1. (101)-oriented alpha-cristobalite SiO2 with a surface concentration of 4.9 NH2/nm2, reaction N-H* + SiH(NMe2)3 → N-SiH(NMe2)2* + HNMe2 (first ligand exchange), 1.63 nm² surface cell: HSE06-D3(BJ)//r²SCAN+rVV10 (remark: r2SCAN+rVV10 missed its lab check on barriers; the surface is metastable, as it has a lower form) energy barrier relative to the adsorbed reactants 1.56 eV, ΔE_TS (vs. separated reactants) 0.67 eV, reverse barrier height measured from the adsorbed product state 1.61 eV, effective barrier with desorption included (largest climb from any state to a later one along the reaction path) 1.56 eV
2. monoclinic HfO2, Sr_Hf–F_O center, charge 0, spin 1/2, on the O site with 3 Hf at a mean 2.08 Å, about C1 symmetry, nucleus: F with 2 Hf at 2.07 to 2.20 Å and 1 Sr at 2.30 Å, part of the defect, 3.09 Å from the atom with the most spin: PBEsol on HSE06 geometries (remark: this charge is never the stable one; in a test radical the isotropic part was over 25% off the all-electron value) Fermi contact hyperfine constant for ¹⁹F -0.78 MHz, ¹⁹F dipolar hyperfine coupling T (A∥ = A_iso + 2T) 1.79 MHz
3. dissociation of adsorbed RuCl2(CO)3 into adsorbed RuCl(CO)3 and Cl on Si-precovered Ru(0001) (11.8 Si atoms per nm²), 1.02 nm² surface supercell: rev-vdW-DF2 (remark: the layer has a lower arrangement that the search missed; an earlier saddle may be higher) Ru-Cl separation at the saddle point for the dissociating bond 3.55 Å, modulus of the imaginary harmonic frequency of the transition structure on a rigid slab 103 1/cm, net Bader charge of the adsorbate at the transition state -1.53 e, ZPE correction to the forward barrier -0.01 eV